First-principles data

We ran HSE06 (partly with r2SCAN force constants) + T-matrix and Boltzmann transport on a vacancy on In's site in bixbyite In2O3 in Ia-3 (C2-symmetric In site, charge -3, no free-carrier scattering, 1e20 defects/cm³) (remark: the same calculation in r2SCAN missed its lab check on dopants that give free carriers; the defect's scattering is probably a little low; the change in the bonds probably reaches beyond the atoms calculated; a lower structure may have been missed; this charge state may not be the stable one) and found that its reduction of the lattice thermal conductivity at 300 K is 22 % and its added thermal resistivity at 300 K is 23 m K/kW.
When an O atom (neighbours Ga at 1.85 Å (which has 4 O), Ga at 1.85 Å (4 O), Zn at 2.02 Å (3 O); 3.46 Å from the defect) at an O vacancy (charge 0; the missing O was bonded to 1 Ga and 2 Zn; nearest metals Ga at 1.5 Å, Zn at 1.6 Å, Zn at 2.6 Å, Ga at 2.9 Å and Zn at 3.7 Å) in a-In–Ga–Zn–O with cation ratio In:Ga:Zn = 1:3:6 is calculated with DFT (r2SCAN) (remark: not checked against measurements; a learned potential made the glass; includes a lasting rearrangement of the glass; with the core hole its sign may differ), the initial-state O 1s binding-energy shift (relative to its element's mean in the defect-free film) is -0.30 eV and the initial-state O 1s binding-energy shift (relative to the same atom without the defect) is -0.90 eV.
When the gas-phase dissociative electron attachment e⁻ + Ir(iPr-amd)(CO) → Ir(CO)⁻ + iPr-amd (iPr-amd: N,N'-diisopropylacetamidinato) is calculated with PBE0-D3(BJ)//ωB97X-D3(BJ) (remark: not checked against measurements), the thermochemical threshold energy at 0 K is 2.47 eV.
We ran RPBE//rev-vdW-DF2 on the reaction cyclo[CH$_2$CH$_2$CH$_2$CH$_2$CH$_2$]* → cyclo[CH$_2$CH$_2$CH$_2$CH$_2$CH]* + H* on Si-terminated NiSi$_2$(111) (remark: not checked against measurements) and found that its reaction energy (each species adsorbed separately) is -0.15 eV.
We ran HSE06 on r2SCAN geometries on Ga-doped SiGe (F-43m, 8.7×10²⁰ cm⁻³, 3.7% of Ge sites substituted) (atomically ordered alloy, neutral dopants on a regular lattice, r2SCAN cell of the dopant-free crystal, SOC off) (remark: not checked against measurements) and found that its band velocity relative to the undoped band's (corrected for the array's band folding, at the Fermi surface) is 1.01, its spectral weight kept by the unfolded band (at the Fermi surface) is 94 %, its share of the band on Ga (at the Fermi surface) is 5.1 % and its share of the band on the replaced atom before doping (at the Fermi surface) is 2.2 %.
We ran B2GP-PLYP-D3(BJ)//ωB97X-D3(BJ) on dissociative electron attachment to gas-phase CF$_3$CF=CH$_2$ giving F⁻ + CH$_2$CFCF$_2$ (parent molecule: 2,3,3,3-tetrafluoropropene) (remark: not checked against measurements) and found that its thermochemical threshold energy at 0 K is 1.59 eV.
We ran hybrid DFT (HSE06) on substitutional C on the Si site in quartz (silica) in P3$_2$21, #154 (charge -1, spin 1/2, about C1 symmetry, nucleus: Si with 4 O at 1.61 to 1.63 Å, 2.65 Å from the atom with the most spin) (remark: this charge is never the stable one; the isotropic part lacks core polarization) and found that its isotropic ²⁹Si hyperfine coupling a is -19.9 MHz and its axial ²⁹Si hyperfine coupling b (A∥ = a + 2b) is -2.14 MHz.
We ran PBE0-D3(BJ)//ωB97X-D3(BJ) on gaseous VI3 (name: vanadium triiodide) (remark: not checked against measurements; probably a little low, as the bonds to iodine come out too short) and found that its vertical electron affinity is 2.92 eV and its anion vertical detachment energy is 3.61 eV.
We ran collision-limit rate theory on ωB97M-V//ωB97X-D3(BJ) on gas-phase ligand exchange between Ni(CH$_2$CHCH$_2$)$_2$ and Al(CH$_3$)$_3$ to form Ni(CH$_2$CHCH$_2$)(CH$_3$) and Al(CH$_2$CHCH$_2$)(CH$_3$)$_2$ (remark: not checked against measurements; no saddle was found, and the real rate may be far lower; one step's saddle wasn't found in DFT) and found that its log10 of an upper bound on the rate constant in cm³ molecule⁻¹ s⁻¹ (100 °C, high-pressure limit) is -26.8, its log10 of an upper bound on the rate constant in cm³ molecule⁻¹ s⁻¹ (200 °C, high-pressure limit) is -22.7, its log10 of an upper bound on the rate constant in cm³ molecule⁻¹ s⁻¹ (300 °C, high-pressure limit) is -20.0 and its log10 of an upper bound on the rate constant in cm³ molecule⁻¹ s⁻¹ (400 °C, high-pressure limit) is -18.0.
We ran a mean-field microkinetic model on r2SCAN+rVV10//rev-vdW-DF2 (worse than guessing on published processes) on thermal ALD of ruthenium films on the Ru(10$\bar{1}$5) substrate by sequential exposures to [Ru(acac)3] and H$_2$ (doses: 10 Pa for 2 s then 100 Pa for 10 s, with 5 s purges, acac: acetylacetonate) (remark: this model missed its lab check; every site acts as a step edge in the model; the precursor already loosens a ligand as it lands; the model has no sink for the precursor's carbon, so any that stays limits growth) and found that its lowest temperature of the ALD window (scanned from 50 to 400 °C) is 150 °C.
When a B interstitial in iridium (Ir) (in the lowest-energy configuration along its migration path) is calculated with DFT (PBEsol) (remark: this method missed its lab check), the relaxation volume is 8.6 Å³.
When an isolated pair of neutral Ge and Sr atoms (lowest electronic state found, relative to the separate atoms) is calculated with scalar-relativistic ωB97M-V (remark: not checked against measurements), the interaction energy (0.7 Å apart) is 603.4 eV, the interaction energy (0.8 Å apart) is 359.6 eV, the interaction energy (0.9 Å apart) is 227.3 eV, the interaction energy (1 Å apart) is 149.3 eV, the interaction energy (1.1 Å apart) is 99.78 eV and the interaction energy (1.2 Å apart) is 67.12 eV.
We ran r2SCAN+rVV10//rev-vdW-DF2 on Al(C$_2$H$_5$)$_2$F(ads) → Al(C$_2$H$_5$)F(ads) + C$_2$H$_5$(ads) on mixed-terminated (Al/Ir) IrAl(110) (remark: the same calculation in rev-vdW-DF2 missed its lab check) and found that its activation barrier from the adsorbed reactant is 0.16 eV and its energy of the transition state relative to the gas-phase reactant is -2.47 eV.
We ran hybrid DFT (HSE06) on Au on Ge's site in diamond-cubic Ge in Fd-3m (net spin 1 μB at charge 0 and 0 μB at charge -1) (remark: the spin is unsure; such values missed their lab check) and found that its emission width at 0 K (electron capture at charge 0) is 0.08 eV and its emission width at 0 K (hole capture at charge -1) is 0.03 eV.
We ran r2SCAN+rVV10 on one He atom in amorphous SiBCN network in which 8% of the atoms are hydrogen (simulation cell Si$_{28}$B$_{24}$N$_{54}$C$_8$H$_{10}$) (at the bottleneck of one simulation cell, within a ring of 4 Si, 3 B and 7 N, centered 2.01 Å from the nearest atom of the unperturbed glass, shortest contact He···N 2.16 Å) (remark: the glass is a bond-switching model) and found that its length of the hop over the barrier is 3.6 Å, its largest net move of an atom of the glass in the hop over the barrier is 0.3 Å, its barrier of that single hop from its shallower side (at coarser settings) is 0.16 eV and its barrier of that single hop from its deeper side (at coarser settings) is 0.73 eV.
We ran ωB97M-V/C-PCM//B3LYP-D4 on the aqueous SiH$_2$(GeH$_3$)-GeH$_3$ + HCl reaction (Si–Ge cleavage, SiGe cluster model) (1 M pre-complexed etchant, +3 explicit H2O, direct reaction, no adduct formed) (remark: this method missed its lab check; no saddle was found, so a constrained structure stands in for it) and found that its Gibbs energy of the first transition state relative to the separated reactants (Si-Cl forms and Si-Ge breaks, 25 °C) is 117.9 kJ/mol.
We ran DFT (PBEsol) on polar orthorhombic (Pca21) HfO2 with Si on 6.25% of the cation sites ((111) film at -1% biaxial strain, one quasi-random Hf30Si2O64 cell) (remark: not checked against measurements) and found that its lattice constant a is 5.260 Å, its lattice constant b is 4.967 Å and its lattice constant c is 5.004 Å.
When the gas-phase dissociative ionization e⁻ + InH2(tBu) → InH2 + tBu⁺ + 2 e⁻ is calculated with PBE0-D3(BJ)//ωB97X-D3(BJ) (remark: not checked against measurements), the thermochemical threshold energy at 0 K is 8.78 eV.
When Mn4 cluster adsorbed on monolayer WS$_2$ (lowest-energy isomer identified, without surface reaction) is calculated with rev-vdW-DF2 (remark: the same calculation in r2SCAN+rVV10 missed its lab check), the binding energy per atom against isolated adatoms (positive if bound) is 1.06 eV, the energy to detach one atom as an isolated adatom is 1.43 eV and the binding energy per atom against free atoms (positive if bound) is 1.69 eV.
When a Cl atom (bonded to Ta) of intact adsorbed TaCl5 on pristine molybdenum (110) substrate (coverage = 0.89/nm2) is calculated with RPBE ΔSCF on r2SCAN+rVV10 geometries (remark: not checked against measurements; at best metastable, as a reacted form is lower; a charge-transfer final state, so the main line may lie higher), the core-level Cl 2p3/2 binding-energy shift (relative to Cl bonded to Ta in gaseous TaCl5, 2.27 Å from its heavy neighbour, after adding the adsorbate-free surface's work function) is -4.14 eV.
We ran DFT (PBEsol) on Ba-substituted perovskite SrTiO$_3$ (3 Ba on Sr sites per 4 formula units) (lowest arrangement found, (110) film at -2% biaxial strain, space group Pmm2, pseudocubic axes a ≤ b, single domain at 0 K and fixed strain) (remark: the same calculation in r2SCAN+rVV10 missed its lab check; for one orientation of the dopants; the cell is polar, so this may be a frozen ferroelectric's response; omits the quantum motion that keeps real SrTiO3 non-polar) and found that its permittivity between fields of ±1 MV/cm (normal to the film) is 53.9, its polarization induced by 1 MV/cm (normal to the film, in the stiffer sense) is 3.98 μC/cm² and its energy density stored at 1 MV/cm (normal to the film, in the stiffer sense) is 1.88 J/cm³.
When the gas-phase dissociative electron attachment e⁻ + TaCl4(NHMe) → TaCl3(NHMe)⁻ + Cl is calculated with r2SCAN-D4//ωB97X-D3(BJ) (remark: not checked against measurements; a ground state's spin is unsure), the thermochemical threshold energy at 0 K is 2.81 eV.
We ran LAK on r2SCAN geometries on an O atom (bonded to 1 In, 1 Ga and 2 Zn; 3.47 Å from the defect) at interstitial H (charge +1; as a hydroxyl; nearest metals In at 2.3 Å, Zn at 2.5 Å, In at 2.6 Å, Zn at 3.0 Å and In at 3.1 Å) in a-In–Ga–Zn–O with cation ratio In:Ga:Zn = 2:1:3 (remark: such values missed their lab check; a learned potential made the glass) and found that its quadrupole coupling C_Q of ¹⁷O is -1.00 MHz.
When gaseous AlCl(NH2)2 (name: diamidochloroaluminium) is calculated with ωB97X-D3(BJ), the Hirshfeld charge on the Al atom is 0.58 e, the Hirshfeld charge on the Cl atom is -0.23 e and the Hirshfeld charge on each amido ligand is -0.18 e.